Computed values

ordered Cd0.75Hg0.25Se0.25Te0.75 (Cm, #8) by r²SCAN+rVV10 → cell volume per atom 33 Å³/atom
AlB2-type vanadium diboride (P6/mmm, #191) by LDA → density of states within about 0.4 eV of the Fermi energy 0.404 states/eV per atom
Ti4N5(100) (I4/m, #87), 13.2 Å thick layer by r²SCAN → density of states within about 0.2 eV of the Fermi energy 0.213 states/eV per atom
CuAl5, (110) film, film thickness ~9 Å, {111}-oriented with respect to the parent cubic axes, Mg in place of the outermost Al by PBEsol → density of states within about 0.2 eV of the Fermi energy 0.439 states/eV per atom
cobalt phosphosulphide (Pmn21, #31), neutral point defect Co_S, supercell size: 24 atoms by AM05 → total magnetic moment per cell 1 Bohr magnetons, largest atomic spin magnetic moment 1.161 Bohr magnetons
Ru2Cu7Al3 (P3m1) by LDA → density of states within about 0.4 eV of the Fermi energy 0.502 states/eV per atom
Ca2ZnGa6(110) (C2/m, #12), 20.1 Å thick layer by PBEsol → density of states within about 0.2 eV of the Fermi energy 0.361 states/eV per atom
BaSiP2O8 (C2/m, #12), point defect S_O (4-fold site), substituted fraction x = 1/24 by LDA (remark: doubtful: it includes the strain energy of another functional's geometry) → substitution energy 3.7 eV
CoPtCu4(10-10) (P-3m1, #164), 9.0 Å thick layer by r²SCAN → net magnetization 0.3 μB per atom
In4Ga2ScAlO12 (P1, #1) by LDA (remark: doubtful: it includes the strain energy of another functional's geometry) → In2GaAlO6–In2GaScO6 mixing energy (P1 endmembers as reference) -2.638 meV per atom
ordered In0.6Al0.4P(010) (C2/m, #12), 7.5 Å thick layer by r²SCAN+SOC → density of states within about 0.2 eV of the Fermi energy 0.227 states/eV per atom
ScPdSi (P-6m2) by PBEsol → K0 134 GPa
ordered Sr0.5Ca0.5Ni2Sn (P-6m2, #187), neutral point defect v_Sr, 32-atom supercell, elemental reference states by PET-OMat-S (machine-learned potential) → formation energy E_f 2.6 eV
calcium titanate-type magnesium aluminum oxide by DSH → calculated widest band gap in the vicinity of the Fermi level 9.021 eV, calculated highest occupied to lowest unoccupied eigenvalue gap 9.021 eV
Ta2Nb4CN5 (P-6m2, #187), neutral point defect Nb_Ta, supercell size: 48 atoms by HSE06 → density of states within about 0.4 eV of the Fermi energy 0.222 states/eV per atom
Ba2LaRh(100) (P4/nmm, #129), 10.2 Å thick layer by vdW-DF-cx → vacuum work function 1.0 eV